Simulation summary

| Formula | Case | Method | Remark | Segregation energy from the same sort of site in bulk NiSi (negative if bound) at the most stable site [eV] |
|---|---|---|---|---|
| twinned bicrystal of MnP-type NiSi with boron in the interstices of its (101) twin boundary | 0.99 solute atoms/nm² | r2SCAN | not checked against measurements; a lower structure may exist | -2.14 |